Relaxed structures from a DFT study of these cases:
- an O vacancy with added NH near the interface of Al2O3 on Si(001)
- an O vacancy near the interface of Al2O3 on Si(001)

They can include metastable forms and reference structures, such as a clean host or a free molecule. Learned potentials proposed many of the starting structures, and made any amorphous part.

A periodic cell (Al54H5NO92Si104), relaxed in r2SCAN:
256
Lattice="10.8885 0 0 0 10.8885 0 0.0498 0.3116 31.9149" pbc="T T T"
O 1.456 4.246 0.026
O 4.035 7.088 0.101
Si 8.367 2.577 0.545
Si 0.241 5.294 0.521
Si 5.107 5.917 0.528
Si 6.006 10.426 0.487
Si 7.737 8.756 0.623
Si 10.694 0.434 0.674
Si 2.566 3.186 0.679
Si 3.045 8.251 0.707
Si 6.868 1.33 1.835
Si 1.387 6.957 1.799
Si 6.809 6.967 1.827
Si 1.436 1.544 1.94
Si 9.57 4.159 1.865
Si 9.494 9.686 1.869
Si 4.106 4.333 1.972
Si 4.317 9.672 1.992
Si 5.515 2.831 3.14
Si 8.209 5.583 3.149
Si 2.844 0.149 3.218
Si 0.035 8.306 3.161
Si 8.209 0.125 3.336
Si 0.013 2.846 3.306
Si 2.71 5.651 3.3
Si 5.547 8.259 3.361
Si 6.861 4.207 4.528
Si 9.561 6.947 4.549
Si 1.421 9.665 4.534
Si 4.158 1.527 4.585
Si 1.387 4.236 4.63
Si 9.574 1.489 4.663
Si 4.112 6.947 4.658
Si 6.885 9.63 4.695
Si 0.076 0.114 5.946
Si 5.497 5.548 5.933
Si 5.492 0.145 5.973
Si 2.774 2.863 5.953
Si 8.201 2.877 5.957
Si 0.024 5.6 5.957
Si 2.753 8.326 5.961
Si 8.249 8.27 6.001
Si 1.417 1.483 7.316
Si 6.862 1.504 7.327
Si 4.141 4.212 7.307
Si 9.563 4.23 7.323
Si 6.851 6.906 7.322
Si 1.406 6.951 7.318
Si 4.117 9.668 7.327
Si 9.616 9.655 7.323
Si 2.758 0.121 8.692
Si 8.24 0.128 8.668
Si 0.037 2.845 8.667
Si 5.495 2.866 8.669
Si 2.786 5.578 8.659
Si 8.212 5.569 8.698
Si 0.065 8.308 8.687
Si 5.486 8.288 8.67
Si 4.144 1.488 9.998
Si 1.412 4.214 10.003
Si 9.577 6.965 10.024
Si 6.873 9.647 10.018
Si 9.574 1.486 10.066
Si 6.853 4.206 10.053
Si 4.14 6.92 10.054
Si 1.402 9.648 10.077
Si 5.523 0.15 11.343
Si 2.778 2.833 11.334
Si 0.056 5.601 11.341
Si 8.179 2.831 11.426
Si 5.539 5.586 11.428
Si 2.766 8.267 11.414
Si 8.216 8.292 11.412
Si 0.028 10.999 11.446
Si 1.455 1.478 12.728
Si 4.161 4.154 12.682
Si 9.549 4.28 12.673
Si 4.197 9.653 12.663
Si 6.816 1.464 12.819
Si 1.382 6.904 12.778
Si 6.913 6.936 12.835
Si 9.518 9.651 12.833
Si 0.047 2.938 13.937
Si 2.819 5.484 14.011
Si 2.862 10.967 14.037
Si 5.545 8.387 14.094
Si 5.421 2.821 14.162
Si 8.301 5.559 14.216
Si 10.871 8.247 14.161
Si 8.079 10.958 14.252
Si 9.673 1.482 15.239
Si 4.158 6.94 15.248
Si 1.465 9.62 15.342
Si 1.438 4.151 15.375
Si 6.809 4.201 15.479
Si 4.081 1.424 15.56
Si 9.59 6.933 15.7
Si 6.709 9.655 15.757
Si 0.499 0.523 16.416
H 9.114 2.412 16.367
Si 2.154 2.242 16.587
Si 5.69 5.888 16.642
Si 2.684 8.094 16.607
Si 0.504 5.777 16.762
Si 5.553 0.433 17.143
O 1.574 6.98 17.14
Si 7.957 8.094 17.053
Si 7.622 2.837 17.213
O 6.851 6.874 17.308
N 6.939 1.359 17.529
H 4.908 5.301 17.748
H 10.864 0.297 17.789
O 3.581 8.686 17.793
O 2.194 2.341 18.248
O 0.423 5.027 18.216
O 8.511 8.744 18.42
O 8.198 3.504 18.522
O 5.032 0.334 18.738
Al 1.619 0.865 19.331
Al 1.074 3.632 19.262
O 1.479 10.047 19.267
Al 7.03 0.916 19.394
Al 3.731 8.287 19.463
O 2.52 4.68 19.582
O 5.434 7.647 19.592
O 8.788 0.63 19.669
O 0.335 2.064 19.688
O 5.446 4.713 19.849
Al 1.165 6.057 19.765
O 7.915 5.666 19.911
Al 8.635 9.665 19.949
Al 6.256 6.197 20.039
O 2.244 7.489 20.002
O 10.692 7.213 20.106
Al 7.575 3.826 20.219
O 6.875 10.183 20.291
Al 4.426 0.203 20.44
O 6.575 2.297 20.36
Al 0.853 8.796 20.357
O 2.876 1.047 20.561
Al 3.916 4.438 20.581
O 0.311 4.68 20.601
Al 9.831 1.634 20.662
Al 9.116 6.679 20.733
O 4.264 9.393 20.745
O 10.17 9.633 20.817
Al 6.019 8.732 20.987
O 8.07 8.151 21.112
O 9.066 3.17 21.19
O 4.137 3.05 21.64
O 6.094 6.653 21.792
O 5.211 0.737 21.96
O 3.404 5.51 22.004
O 10.626 0.948 22.061
Al 2.83 1.913 22.099
Al 5.844 2.502 22.088
O 6.921 4.078 22.079
O 1.383 9.226 22.116
Al 10.425 4.456 22.155
O 9.088 5.723 22.258
O 1.533 3.114 22.406
Al 10.648 10.048 22.526
Al 4.644 6.484 22.76
O 6.219 9.159 22.759
O 7.36 1.689 22.943
Al 8.198 8.474 22.913
Al 6.662 10.95 22.941
Al 8.325 3.134 23.002
Al 2.171 4.656 22.981
O 0.718 5.617 23.068
Al 7.219 5.6 23.117
O 9.991 8.323 23.192
O 3.98 7.978 23.285
O 8.35 10.244 23.275
O 2.188 0.896 23.366
Al 2.427 8.788 23.421
Al 0.436 1.827 23.527
O 10.072 3.188 23.466
O 5.28 2.742 23.983
O 5.484 5.586 23.993
Al 10.899 7.005 23.955
O 7.65 7.17 23.976
O 7.947 4.368 24.327
Al 4.98 9.188 24.299
O 10.759 10.829 24.258
O 2.992 4.146 24.436
O 5.732 10.838 24.533
O 1.46 7.856 24.58
Al 4.75 4.222 24.718
O 3.2 9.761 24.757
Al 9.145 10.502 24.855
Al 2.146 0.457 25.115
Al 5.072 1.436 25.11
O 1.04 2.074 25.315
O 10.249 6.176 25.369
Al 8.871 5.078 25.608
O 3.447 1.59 25.731
Al 7.402 7.695 25.666
O 5.713 8.3 25.665
O 8.556 9.065 25.718
Al 2.313 3.182 25.865
O 8.573 0.631 26.203
Al 2.008 8.458 26.199
O 1.43 10.235 26.45
O 4.49 4.358 26.496
O 7.718 6.111 26.46
O 5.882 2.036 26.575
O 1.846 4.931 26.551
O 9.873 4.239 26.824
O 3.472 7.448 26.769
Al 0.283 5.762 26.922
Al 3.384 5.716 27.071
Al 7.361 1.388 27.185
O 0.806 7.537 27.189
Al 5.181 8.12 27.429
Al 8.231 9.766 27.381
Al 4.723 2.877 27.683
O 7.255 8.302 27.698
O 2.728 2.914 27.751
Al 0.405 10.873 27.753
Al 9.676 2.991 28.003
O 9.938 9.734 27.981
O 7.966 2.664 28.187
Al 7.616 6.602 28.185
O 7.051 10.903 28.221
O 10.616 1.531 28.345
O 5.657 6.557 28.277
O 4.677 9.438 28.386
O 9.442 6.895 28.535
Al 10.649 8.141 28.491
O 0.52 5.239 28.691
O 4.428 1.366 28.778
Al 1.907 4.205 28.896
O 3.315 5.294 28.857
O 1.8 10.948 28.937
Al 2.699 1.552 28.953
O 5.601 3.787 28.96
Al 5.451 10.767 29.119
O 7.961 5.237 29.307
Al 5.002 5.409 29.42
Al 7.281 3.649 29.536
Al 9.815 5.419 29.623
O 9.909 3.525 29.693
O 1.644 2.697 29.909
O 0.576 8.577 29.897
Al 10.848 2.079 30.184
Al 1.411 9.943 30.375
O 5.704 10.925 30.838
O 0.393 0.426 31.027
O 5.534 5.549 31.036
O 7.532 3.16 31.156
O 10.293 6.025 31.173
H 8.204 8.691 31.153
H 3.441 2.88 31.518
O 2.632 9.622 31.501
O 9.783 1.981 31.88

A periodic cell (Al54H5NO92Si104, charge -1, net moment 1 μB), relaxed in r2SCAN:
256
Lattice="10.8885 0 0 0 10.8885 0 0.0498 0.3116 31.9149" pbc="T T T"
O 1.431 4.238 0.047
O 4.022 7.092 0.106
Si 8.358 2.581 0.547
Si 0.222 5.295 0.532
Si 5.095 5.921 0.532
Si 5.994 10.427 0.496
Si 7.725 8.759 0.638
Si 10.686 0.443 0.677
Si 2.548 3.185 0.695
Si 3.031 8.254 0.716
Si 6.856 1.336 1.839
Si 1.372 6.961 1.807
Si 6.793 6.971 1.84
Si 9.551 4.163 1.878
Si 9.485 9.695 1.876
Si 1.42 1.546 1.959
Si 4.094 4.338 1.978
Si 4.302 9.675 2.002
Si 5.504 2.837 3.15
Si 2.83 0.151 3.234
Si 8.192 5.587 3.164
Si 0.023 8.313 3.172
Si 8.197 0.133 3.344
Si 10.884 2.852 3.323
Si 2.697 5.656 3.309
Si 5.532 8.264 3.374
Si 6.844 4.212 4.545
Si 4.145 1.535 4.597
Si 1.372 4.244 4.642
Si 9.547 6.955 4.561
Si 1.407 9.669 4.551
Si 9.555 1.494 4.681
Si 4.096 6.953 4.673
Si 6.872 9.639 4.705
Si 0.06 0.119 5.965
Si 5.479 0.154 5.987
Si 2.761 2.872 5.966
Si 8.183 2.884 5.979
Si 0.01 5.609 5.972
Si 5.481 5.555 5.951
Si 2.737 8.331 5.981
Si 8.236 8.28 6.013
Si 1.403 1.494 7.33
Si 4.124 4.219 7.328
Si 9.549 4.239 7.34
Si 6.837 6.917 7.335
Si 1.388 6.958 7.341
Si 4.102 9.679 7.342
Si 9.601 9.658 7.344
Si 6.841 1.512 7.351
Si 2.741 0.133 8.707
Si 8.228 0.139 8.687
Si 0.026 2.856 8.686
Si 5.47 2.872 8.698
Si 2.767 5.584 8.682
Si 8.197 5.582 8.713
Si 0.046 8.31 8.716
Si 5.474 8.3 8.685
Si 4.11 1.498 10.034
Si 1.396 4.222 10.035
Si 6.863 9.658 10.035
Si 9.564 1.498 10.084
Si 6.841 4.218 10.067
Si 4.126 6.933 10.066
Si 9.559 6.962 10.059
Si 1.383 9.666 10.095
Si 5.513 0.166 11.358
Si 2.739 2.836 11.387
Si 8.174 2.849 11.438
Si 0.032 5.588 11.387
Si 5.522 5.598 11.437
Si 2.752 8.286 11.422
Si 8.203 8.307 11.437
Si 10.9 0.126 11.476
Si 4.155 4.164 12.699
Si 9.544 4.248 12.741
Si 4.188 9.665 12.671
Si 1.401 1.496 12.801
Si 6.821 1.48 12.82
Si 1.365 6.928 12.786
Si 6.898 6.943 12.846
Si 9.495 9.676 12.859
Si 2.8 5.503 14.005
Si 2.868 10.991 14.046
Si 10.835 2.862 14.092
Si 5.528 8.391 14.102
Si 5.464 2.866 14.168
Si 8.269 5.56 14.229
Si 10.861 8.275 14.177
Si 8.089 11.007 14.268
Si 4.146 6.938 15.253
Si 1.414 4.182 15.363
Si 1.464 9.658 15.352
Si 4.124 1.458 15.535
Si 6.857 4.182 15.551
Si 9.424 1.525 15.656
Si 9.572 6.943 15.695
Si 6.696 9.678 15.736
Si 0.601 0.639 16.381
H 9.312 0.245 16.605
Si 2.239 2.332 16.562
Si 5.689 5.881 16.642
Si 2.672 8.103 16.608
Si 0.49 5.795 16.761
Si 7.938 8.11 17.037
Si 5.556 0.453 17.139
Si 7.893 2.691 17.113
O 1.549 7.006 17.152
O 6.83 6.897 17.312
N 6.911 1.375 17.549
H 0.321 0.379 17.826
H 4.885 5.333 17.752
O 3.582 8.665 17.797
O 2.214 2.375 18.232
O 0.427 5.037 18.216
O 8.509 8.736 18.414
O 8.328 3.393 18.498
O 4.985 0.306 18.71
Al 1.085 3.628 19.24
Al 1.632 0.852 19.272
O 1.522 10.021 19.304
Al 7.061 0.931 19.365
Al 3.721 8.289 19.468
O 2.522 4.685 19.578
O 5.426 7.634 19.617
O 8.815 0.619 19.661
O 0.37 2.06 19.697
Al 1.169 6.05 19.75
O 5.438 4.705 19.834
O 7.925 5.638 19.873
Al 8.646 9.664 19.93
Al 6.263 6.176 20.031
O 2.248 7.474 20.023
Al 7.638 3.79 20.136
O 10.693 7.205 20.097
O 6.6 2.297 20.348
O 6.886 10.195 20.275
Al 4.424 0.207 20.408
Al 0.86 8.779 20.363
O 2.877 1.055 20.532
Al 9.856 1.628 20.645
Al 3.917 4.433 20.568
O 0.323 4.674 20.596
Al 9.114 6.666 20.702
O 4.268 9.399 20.744
O 10.174 9.619 20.819
Al 6.021 8.752 20.957
O 8.069 8.139 21.092
O 9.088 3.162 21.185
O 4.14 3.047 21.634
O 6.12 6.609 21.796
O 5.216 0.74 21.937
O 3.411 5.501 22.006
O 10.619 0.941 22.066
Al 2.835 1.9 22.074
Al 5.858 2.505 22.057
O 6.937 4.064 22.072
Al 10.421 4.451 22.137
O 1.381 9.208 22.125
O 9.089 5.723 22.237
O 1.542 3.102 22.412
Al 10.654 10.041 22.522
Al 4.66 6.471 22.748
O 6.22 9.149 22.739
O 7.364 1.68 22.94
Al 8.199 8.461 22.89
Al 6.661 10.946 22.918
Al 8.327 3.127 22.984
Al 2.173 4.65 22.973
O 0.718 5.607 23.064
Al 7.224 5.588 23.093
O 9.99 8.316 23.193
O 2.192 0.885 23.35
O 3.99 7.964 23.279
O 8.345 10.229 23.275
Al 2.432 8.764 23.415
Al 0.444 1.836 23.508
O 10.075 3.19 23.461
Al 10.9 6.996 23.943
O 5.281 2.739 23.977
O 5.487 5.586 24
O 7.656 7.162 23.964
O 7.953 4.364 24.319
Al 4.986 9.178 24.281
O 10.768 10.808 24.262
O 2.987 4.154 24.443
O 5.725 10.829 24.512
O 1.466 7.834 24.579
Al 4.752 4.218 24.708
O 3.195 9.74 24.756
Al 9.149 10.482 24.847
Al 2.135 0.442 25.094
Al 5.069 1.429 25.092
O 1.038 2.065 25.305
O 10.257 6.171 25.366
Al 8.875 5.076 25.596
Al 7.406 7.687 25.645
O 3.442 1.574 25.71
O 5.72 8.3 25.658
O 8.564 9.049 25.723
Al 2.321 3.161 25.852
O 8.568 0.61 26.201
Al 2.016 8.456 26.188
O 4.502 4.351 26.492
O 7.727 6.113 26.455
O 1.435 10.23 26.451
O 5.875 2.017 26.569
O 1.851 4.91 26.587
O 9.874 4.238 26.819
O 3.479 7.443 26.762
Al 0.284 5.764 26.918
Al 3.404 5.712 27.063
Al 7.358 1.377 27.178
O 0.812 7.536 27.187
Al 5.192 8.121 27.423
Al 8.232 9.762 27.377
O 2.745 2.894 27.733
Al 4.73 2.87 27.679
O 7.248 8.305 27.706
Al 0.408 10.873 27.748
Al 9.673 2.99 27.995
O 9.941 9.735 27.98
O 7.962 2.66 28.174
Al 7.618 6.604 28.179
O 7.054 10.901 28.227
O 10.616 1.532 28.338
O 5.657 6.55 28.269
O 4.679 9.434 28.385
O 9.439 6.903 28.54
Al 10.653 8.142 28.488
O 0.512 5.247 28.691
O 4.434 1.362 28.785
Al 1.905 4.209 28.836
O 3.321 5.287 28.847
O 1.799 10.953 28.939
Al 2.704 1.554 28.953
O 5.605 3.783 28.958
Al 5.454 10.761 29.122
O 7.96 5.237 29.3
Al 5.003 5.405 29.417
Al 7.287 3.646 29.53
Al 9.812 5.422 29.622
O 9.9 3.525 29.686
O 1.642 2.713 29.882
O 0.573 8.583 29.897
Al 10.852 2.089 30.179
Al 1.405 9.951 30.378
O 5.699 10.917 30.843
O 0.393 0.44 31.029
O 5.524 5.558 31.036
O 7.528 3.163 31.153
O 10.281 6.021 31.177
H 8.188 8.694 31.166
H 3.41 2.871 31.529
O 2.622 9.627 31.507
O 9.778 1.99 31.881

A periodic cell (Al54H5NO92Si104, charge -2), relaxed in r2SCAN:
256
Lattice="10.8885 0 0 0 10.8885 0 0.0498 0.3116 31.9149" pbc="T T T"
O 1.437 4.245 0.044
O 4.035 7.101 0.097
Si 8.366 2.59 0.544
Si 0.23 5.303 0.53
Si 5.107 5.929 0.529
Si 6.007 10.434 0.496
Si 7.738 8.768 0.634
Si 10.698 0.455 0.674
Si 2.558 3.194 0.689
Si 3.043 8.262 0.71
Si 6.87 1.343 1.837
Si 1.384 6.968 1.803
Si 6.807 6.978 1.836
Si 9.561 4.172 1.875
Si 9.5 9.703 1.87
Si 1.434 1.555 1.954
Si 4.107 4.343 1.972
Si 4.314 9.682 1.998
Si 5.518 2.844 3.148
Si 2.845 0.159 3.231
Si 8.205 5.596 3.163
Si 0.038 8.321 3.17
Si 8.213 0.141 3.34
Si 0.01 2.862 3.316
Si 2.712 5.663 3.305
Si 5.546 8.272 3.372
Si 6.861 4.219 4.544
Si 4.16 1.541 4.596
Si 1.387 4.252 4.64
Si 9.562 6.962 4.561
Si 1.423 9.677 4.55
Si 9.574 1.503 4.676
Si 4.112 6.958 4.67
Si 6.888 9.646 4.702
Si 0.08 0.131 5.962
Si 5.496 0.161 5.987
Si 2.776 2.879 5.966
Si 8.203 2.89 5.976
Si 0.026 5.615 5.973
Si 5.498 5.561 5.951
Si 2.755 8.336 5.979
Si 8.252 8.289 6.013
Si 1.423 1.5 7.334
Si 6.861 1.519 7.348
Si 4.142 4.224 7.327
Si 9.568 4.242 7.342
Si 6.856 6.923 7.335
Si 1.406 6.965 7.341
Si 4.12 9.684 7.342
Si 9.62 9.671 7.338
Si 2.765 0.138 8.712
Si 8.249 0.148 8.685
Si 0.046 2.86 8.691
Si 5.492 2.877 8.697
Si 2.785 5.587 8.682
Si 8.215 5.587 8.713
Si 0.064 8.325 8.71
Si 5.493 8.306 8.686
Si 4.142 1.5 10.039
Si 1.422 4.223 10.039
Si 9.583 6.971 10.048
Si 6.888 9.662 10.033
Si 9.581 1.503 10.092
Si 6.861 4.221 10.071
Si 4.143 6.937 10.066
Si 1.398 9.677 10.098
Si 5.555 0.172 11.367
Si 2.757 2.822 11.391
Si 8.203 2.866 11.447
Si 0.048 5.596 11.374
Si 5.537 5.599 11.44
Si 2.768 8.292 11.42
Si 8.227 8.308 11.432
Si 0.032 0.137 11.487
Si 4.172 4.156 12.697
Si 9.599 4.248 12.738
Si 4.207 9.672 12.664
Si 1.383 1.538 12.819
Si 6.872 1.479 12.839
Si 1.385 6.924 12.782
Si 6.914 6.95 12.844
Si 9.51 9.676 12.862
Si 2.798 5.478 14.006
Si 2.872 11.006 14.012
Si 10.73 2.79 14.146
Si 5.526 8.382 14.106
Si 5.492 2.858 14.166
Si 8.299 5.559 14.206
Si 10.879 8.272 14.175
Si 8.103 10.972 14.3
Si 4.173 6.891 15.238
Si 1.367 4.158 15.306
Si 1.513 9.639 15.329
Si 4.123 1.459 15.513
Si 6.921 4.155 15.532
Si 9.576 6.943 15.696
Si 6.677 9.654 15.751
Si 9.364 1.2 15.953
Si 0.654 0.615 16.37
Si 2.232 2.34 16.526
Si 5.72 5.828 16.624
Si 2.699 8.062 16.578
Si 0.499 5.774 16.735
H 8.962 10.933 16.9
Si 7.92 8.085 17.048
Si 5.505 0.443 17.149
Si 7.891 2.649 17.136
O 1.561 6.984 17.132
O 6.829 6.851 17.347
N 6.789 1.434 17.604
H 4.901 5.258 17.714
H 0.501 0.285 17.833
O 3.583 8.63 17.782
O 2.217 2.388 18.206
O 0.437 5.03 18.206
O 8.482 8.681 18.449
O 8.299 3.371 18.529
O 4.878 0.247 18.69
Al 1.645 0.832 19.226
Al 1.104 3.61 19.209
Al 7.063 0.951 19.378
O 1.601 9.988 19.357
Al 3.679 8.326 19.465
O 2.531 4.678 19.573
O 5.396 7.651 19.624
O 8.804 0.62 19.675
O 0.378 2.043 19.679
Al 1.165 6.034 19.73
O 5.46 4.703 19.844
O 7.918 5.647 19.873
Al 8.636 9.664 19.922
Al 6.258 6.199 19.994
O 2.242 7.455 20.034
Al 7.597 3.801 20.139
O 10.691 7.192 20.101
O 6.863 10.208 20.272
Al 4.401 0.207 20.403
O 6.581 2.292 20.38
Al 0.863 8.758 20.369
O 2.868 1.079 20.518
Al 9.859 1.642 20.628
Al 3.925 4.433 20.559
O 0.334 4.653 20.588
Al 9.101 6.681 20.688
O 4.246 9.403 20.773
O 10.178 9.619 20.804
Al 5.995 8.766 20.952
O 8.062 8.153 21.096
O 9.077 3.168 21.188
O 4.132 3.059 21.645
O 6.122 6.609 21.783
O 5.191 0.742 21.949
O 3.41 5.503 22.001
O 10.604 0.948 22.064
Al 2.829 1.899 22.064
Al 5.843 2.507 22.071
O 6.928 4.065 22.08
Al 10.406 4.455 22.116
O 1.37 9.197 22.135
O 9.083 5.735 22.23
O 1.539 3.097 22.425
Al 10.653 10.047 22.508
Al 4.661 6.474 22.731
O 6.209 9.152 22.74
Al 8.19 8.469 22.884
Al 6.646 10.95 22.916
O 7.349 1.684 22.961
Al 8.32 3.128 22.979
Al 2.168 4.654 22.96
O 0.71 5.609 23.053
Al 7.222 5.596 23.078
O 9.98 8.326 23.194
O 2.184 0.88 23.341
O 3.987 7.958 23.286
O 8.331 10.234 23.277
Al 2.428 8.754 23.413
Al 0.439 1.85 23.493
O 10.068 3.2 23.458
Al 10.893 6.998 23.927
O 5.268 2.748 23.984
O 5.483 5.597 23.994
O 7.652 7.168 23.96
O 7.948 4.372 24.317
Al 4.981 9.176 24.277
O 10.767 10.806 24.259
O 2.977 4.172 24.446
O 5.712 10.829 24.517
O 1.461 7.825 24.576
Al 4.745 4.232 24.701
O 3.18 9.73 24.763
Al 9.147 10.483 24.84
Al 2.115 0.44 25.081
Al 5.057 1.431 25.088
O 1.028 2.07 25.299
O 10.256 6.176 25.359
Al 8.873 5.083 25.588
Al 7.405 7.692 25.637
O 3.429 1.57 25.698
O 5.72 8.306 25.659
O 8.563 9.052 25.725
Al 2.319 3.156 25.839
O 8.564 0.612 26.197
Al 2.017 8.465 26.175
O 1.425 10.236 26.449
O 4.509 4.363 26.487
O 7.731 6.124 26.455
O 5.867 2.018 26.566
O 1.851 4.907 26.607
O 9.873 4.247 26.814
O 3.478 7.452 26.76
Al 0.282 5.776 26.911
Al 3.412 5.72 27.057
Al 7.355 1.384 27.17
O 0.81 7.546 27.18
Al 5.194 8.131 27.423
Al 8.231 9.77 27.374
O 2.758 2.896 27.719
Al 4.733 2.881 27.676
O 7.244 8.317 27.712
Al 0.406 10.882 27.747
Al 9.67 2.998 27.989
O 9.938 9.745 27.98
O 7.959 2.67 28.165
Al 7.618 6.617 28.177
O 7.053 10.911 28.224
O 10.612 1.541 28.334
O 5.656 6.558 28.265
O 4.679 9.444 28.385
O 9.436 6.92 28.544
Al 10.654 8.153 28.483
O 0.505 5.264 28.686
O 4.437 1.373 28.789
Al 1.902 4.223 28.798
O 3.324 5.294 28.84
Al 2.707 1.567 28.947
O 1.803 10.966 28.932
O 5.608 3.792 28.955
Al 5.455 10.771 29.123
O 7.961 5.246 29.295
Al 5.004 5.412 29.415
Al 7.291 3.655 29.526
Al 9.813 5.434 29.62
O 9.897 3.536 29.678
O 1.639 2.732 29.858
O 0.581 8.598 29.887
Al 10.855 2.104 30.175
Al 1.414 9.963 30.373
O 5.708 10.924 30.841
O 0.407 0.455 31.023
O 5.533 5.566 31.03
O 7.536 3.17 31.147
O 10.288 6.031 31.173
H 8.198 8.705 31.16
H 3.409 2.882 31.512
O 2.634 9.631 31.496
O 9.788 2 31.872
